DFT results

orthorhombic palladium monogermanide(010), 3.5 Å slab by optB86b-vdW => electronic DOS in a window of about ±0.4 eV centered on the Fermi energy 0.574 states/eV per atom